First-principles data

We ran rev-vdW-DF2//r²SCAN+rVV10 on the reaction Br(g) → Br(surface) on otherwise bare NiSi(010) slab (Pnma, with b the smallest lattice parameter) carrying 0.9 Br adatoms per nm² (surface area of 1.13 nm² per cell) (remark: not checked against measurements; the starting surface has a lower form) and found that its mean energy of reaction for building up this coverage from zero is -3.23 eV. We ran r²SCAN on nitrogen in an interstitial position (N_i) in monoclinic InGaZnO4 (P2/m) (Ga and Zn ordered in rows, charge +2, C1 symmetry, local vibrational mode: the 3rd highest of 3 found about its light atoms, mostly of atoms other than the defect's N) (remark: its lab check passed, but had no case like this; further local modes may be missing) and found that its mode frequency (harmonic) is 758 cm-1 and its harmonic vibrational frequency with the defect's ¹⁴N replaced by ¹⁵N is 757 cm-1. When the reaction Si-O + HF → Si-F + H-O of one molecule with one Si-O bond in amorphous-phase Hf2Si2O5N2 (one bond chosen as representative, 1.63 Å long, coordination 1 O + 3 N at the attacked Si and 2 Si at the leaving O, angle at that O 132°) is calculated with r²SCAN+rVV10 (remark: a learned potential made the glass; the molecule splits at another bond first; the attacked bond doesn't fully break), the ΔZPE of reaction (vs. free molecule + bare glass) is 0.10 eV. We ran r²SCAN+rVV10 on the reaction [C4H9S]* + HfCl4 → Cl* + [C4H9S]HfCl3 at a full inhibitor layer of butanethiol (bound by BuSH + OH* → C4H9S* + H2O; 3.3 per nm²), less one molecule per cell, on amorphous HfO2 surface bearing 6.7 OH groups per nm² (A = 1.19 nm² per cell) (remark: not checked against measurements; from a constrained structure, not a true saddle; one patch of a glass that a learned potential made; the constraint may raise the top) and found that its ETS − E(separated reactants) is -1.04 eV and its Ea from the adsorbed state is 0.67 eV. When the reaction Al(N(CH3)2)(CH3)* → Al(N(CH3)2)* + CH3* on Al-terminated γ-TiAl(110) is calculated with optB88-vdW//rev-vdW-DF2 (remark: the same calculation in rev-vdW-DF2 missed its lab check; only an estimate, as no saddle converged), the energy barrier for the surface reaction from the adsorbed initial state is 0.90 eV. We ran LAK on r²SCAN geometries on an O atom (bonded to 2 In, 1 Ga and 1 Zn; 3.39 Å from the defect) at interstitial H (charge -1; as a hydroxyl; nearest metals Zn at 2.4 Å, In at 2.6 Å, In at 2.7 Å, In at 2.7 Å and In at 2.8 Å) in non-crystalline In–Ga–Zn oxide with [In]:[Ga]:[Zn] = 5:1:3 (remark: such values missed their lab check; a learned potential made the glass; it may ionize in a larger cell; metals trap two of the electrons, and in HSE06 such forms are almost never as stable as charge +1) and found that its ¹⁷O quadrupole coupling C_Q (eQV_zz/h) is 0.53 MHz. When dissociative electron capture by RhF yielding Rh⁻ + F in the gas phase is calculated with B2GP-PLYP-D3(BJ)//ωB97X-D3(BJ) (remark: not checked against measurements; an atom's spin-orbit lowering may be too small), the thermochemical threshold at 0 K is 2.93 eV. We ran ωB97M-V//ωB97X-D3(BJ) on gaseous WHCl3 (name: trichlorohydridotungsten) (remark: the singlet is spin-contaminated, so the true gap is probably about twice this) and found that its relative electronic energy of the singlet (triplet = 0) is 0.35 eV. When the gas-phase addition pathway from VOCl3 + CH3OH to V(CH3O)(OH)Cl3 is calculated with transition-state theory with Eckart tunneling on r²SCAN-D4//ωB97X-D3(BJ) (remark: not checked against measurements; may be far slower at low pressure), the common logarithm of the high-pressure limiting rate coefficient in cm³ molecule⁻¹ s⁻¹ at 100 °C is -25.9, the common logarithm of the high-pressure limiting rate coefficient in cm³ molecule⁻¹ s⁻¹ at 200 °C is -23.6, the common logarithm of the high-pressure limiting rate coefficient in cm³ molecule⁻¹ s⁻¹ at 300 °C is -22.0 and the common logarithm of the high-pressure limiting rate coefficient in cm³ molecule⁻¹ s⁻¹ at 400 °C is -20.8. We ran scalar-relativistic LDA on a free pair of neutral oxygen and antimony atoms (pair energy minus the sum of the isolated-atom energies, lowest state found) (remark: not checked against measurements) and found that its interaction energy at a separation of 1.1 Å is 36.91 eV, its interaction energy at a separation of 1.2 Å is 19.06 eV, its interaction energy at a separation of 1.3 Å is 7.956 eV, its interaction energy at a separation of 1.4 Å is 1.271 eV, its interaction energy at a separation of 1.5 Å is -2.588 eV and its interaction energy at a separation of 1.6 Å is -4.667 eV. When the reaction N-BCl2* + N2H4 → N-BCl(NHNH2)* + HCl (co-reactant's ligand exchange; following N-H* + BCl3 → N-BCl2* + HCl; the grafted B is bonded to one NH of the surface) on β-Si3N4(0001) terminated with 6.0 NH2 and 6.0 NH groups per nm² (A = 1.50 nm² per surface cell) is calculated with transition-state theory on RPBE//r²SCAN+rVV10 (remark: r2SCAN+rVV10 missed its lab check on barriers; the products lie above the transition state), the log10 of the gas-surface reaction rate in s⁻¹ per free site at a reactant gas pressure of 1 Torr and 200 °C is -3.4, the log10 of the gas-surface reaction rate in s⁻¹ per free site at a reactant gas pressure of 1 Torr and 300 °C is -2.7, the log10 of the gas-surface reaction rate in s⁻¹ per free site at a reactant gas pressure of 1 Torr and 400 °C is -2.3, the log₁₀ of the first-order rate constant for reaction from the adsorbed state, in s⁻¹, at 100 °C is 4.4, the log₁₀ of the first-order rate constant for reaction from the adsorbed state, in s⁻¹, at 200 °C is 6.2 and the log₁₀ of the first-order rate constant for reaction from the adsorbed state, in s⁻¹, at 300 °C is 7.4. We ran HSE on P_S in free-standing monolayer penta-PdS2 (remark: a charge is only barely stable) and found that its preferred charge state when the Fermi level lies at the middle of the band gap is 0.00 e, its most positive stable charge state is 1 e and its lowest thermodynamically stable charge state is -1 e. We ran r²SCAN+rVV10 on lanthanum-doped wurtzite AlN (33.3% of cation sites) ((0001) film, εxx = εyy = +2%, single SQS cell (Al32La16N48)) and found that its V per cation is 27.29 Å^3, its c/a is 1.541, its average internal cell parameter u, in units of c is 0.3904 and its average in-plane stress (positive = tensile, negative = compressive) is 4.2 GPa. When a free-standing (111) film of 5 cation layers cut from polar orthorhombic (Pca21) ZrO2 (polar axis c, with 2 × (F⁻ added on the positive face and O replaced by F on the negative face) per 46 Å² cell) is calculated with r²SCAN+rVV10 (remark: not checked against measurements), the bulk-referenced out-of-plane strain between cation planes 1 and 2 (labeled from the face with positive bound polarization charge) is -0.8 %, the bulk-referenced out-of-plane strain between cation planes 2 and 3 (labeled from the face with positive bound polarization charge) is -2.5 %, the bulk-referenced out-of-plane strain between cation planes 3 and 4 (labeled from the face with positive bound polarization charge) is -2.5 % and the bulk-referenced out-of-plane strain between cation planes 4 and 5 (labeled from the face with positive bound polarization charge) is -0.8 %. We ran rev-vdW-DF2 on r²SCAN+rVV10 geometries on the reaction Si-O + H2O → Si-OH + H-O of one molecule with one Si-O bond in amorphous silicon oxycarbide with 9% C and no H (modelled as Si42C10O64) (at one 1.68 Å bond picked for a low transition state and for a low product, with the attacked Si bonded to 3 O and 1 C, and the leaving O to 2 Si at an angle of 125° to the bond) (remark: the same calculation in r2SCAN+rVV10 missed its lab check on reaction energies; the glass is a bond-switching model) and found that its reaction energy relative to the gas-phase molecule and the pristine glass (negative = exothermic) is -1.18 eV. We ran transition-state theory on ωB97M(2)//PBE0-D3(BJ) on the gas-phase reaction BiMe3 + NH3 → BiMe2(NH2) + CH4 (remark: not checked against measurements; the barrier from the reactants' complex may be much higher) and found that its log10(k′/s⁻¹), with k′ the pseudo-first-order rate constant at 100 Pa co-reactant and 200 °C is -17.2, its log10(k′/s⁻¹), with k′ the pseudo-first-order rate constant at 100 Pa co-reactant and 300 °C is -13.6 and its log10(k′/s⁻¹), with k′ the pseudo-first-order rate constant at 100 Pa co-reactant and 400 °C is -11.0. We ran LDA on polar orthorhombic (Pca21) ZrO2 with Mg on 3.12% of the cation sites and compensating vacancies on 1.56% of the O sites (stress-free, one quasi-random Zr31MgO63 cell, uniform polarization reversal with oxygen crossing the cation planes, through Pbcm) (remark: not checked against measurements) and found that its activation barrier for ferroelectric switching is 126.6 meV per formula unit, its ΔE(reversed − initial), same dopant site occupancy is 0.0 meV per formula unit and its switched charge density along c divided by two (Ps) is 65.5 μC/cm². When interstitial H at the coherent twin boundary on (111) in GaP (F-43m) (a rotation twin, charge +1, relative to its lowest site in the bulk on the polar fault's lower-energy side) is calculated with r²SCAN (VASP) (remark: not checked against measurements; uncertain by about 0.005 eV from the potential step across the fault), the E_site (4.7 Å from the fault midplane toward the cation face, neighbors: 1 P) is 0.009 eV, the site energy at 5.8 Å from the fault center toward the anion face, next to 1 P is 0.459 eV, the site energy at 8.0 Å from the fault center toward the anion face, next to 1 P is 0.009 eV and the site energy at 8.8 Å from the fault center toward the anion face, next to 1 P is 0.460 eV. When a chromium atom occupying a gallium lattice site (CrGa) in GaAs (μ_tot(q = 0) = 3 μB, μ_tot(q = -1) = 4 μB) is calculated with r²SCAN + one-dimensional multiphonon theory with HSE06 coupling (remark: from an extrapolated curve; other routes probably dominate; such values missed their lab check badly, and real capture can be far faster), the electron-capture cross section of the 0 charge state at 300 K, direct multiphonon process is 5e-20 cm² and the direct NMP hole capture cross section, 300 K, charge state -1 is 6.3e-22 cm². We ran ωB97M-V/SMD//B3LYP-D4 on the first transition state in the aqueous cleavage of the Si-N bond of Si(NHSiH3)2(NH2)-NH2 (a cluster model of silicon nitride) by acid hydrolysis with H3O⁺ (3 further explicit waters, etchant at 1 mol/L, associative path; at this point: Si-O forms) (remark: the vibrations don't confirm a saddle) and found that its WBI(Si–N_leaving) is 0.82, its charge of the central Si in Knizia's intrinsic atomic orbital scheme is 1.75 e, its IAO partial charge of the leaving nitrogen atom is -1.00 e and its Wiberg bond order (WBO) of the forming silicon–oxygen bond is 0.11. When an isolated pair of neutral Sr atoms (lowest electronic state found, relative to the separate atoms) is calculated with scalar-relativistic LDA (remark: not checked against measurements), the interaction energy at a separation of 3.5 Å is 0.207 eV, the interaction energy at a separation of 3.75 Å is -0.063 eV and the interaction energy at a separation of 4 Å is -0.200 eV. When Ru_i migration in hexagonal HfB2 (P6/mmm) is calculated with r²SCAN (remark: not checked against measurements), the barrier to migration parallel to the (001) plane is 2.57 eV, the upper-bound activation energy for migration in three dimensions is 3.40 eV, the relative energy of the true interstitial configuration, referenced to the most stable configuration with the atom on a host site is 2.14 eV and the interstitial migration energy Em along a path that never takes a substitutional site is 0.43 eV. We ran rev-vdW-DF2//r²SCAN+rVV10 on the reaction OMe* + H* → MeOH (ligand's removal by adsorbed hydrogen; following MeOH → OMe* + H*) on bare Ir(111) surface (A = 1.02 nm² per surface cell) (remark: not checked against measurements) and found that its reaction energy including product desorption is 0.30 eV, its reaction energy with products still adsorbed is -0.35 eV and its energy required to desorb the gaseous product is 0.65 eV. When a vacancy of B in free-standing monolayer h-BN is calculated with HSE (remark: such values missed their lab check), the acceptor ionization energy (0/−) is 2.25 eV, the CTL (0/-1) w.r.t. vacuum is -4.32 eV, the (−/2−) charge transition level above the VBM is 6.09 eV and the CTL (-1/-2) w.r.t. vacuum is -0.48 eV.